ωB97M-V//PBE0-D3(BJ) gives the gas-phase reaction GaCl3(py) → GaCl3 + pyridine (py: pyridine) (remark: this method missed its lab check) a free energy change ΔG for the reaction at 700 K, 1 bar of 29 kJ mol⁻¹.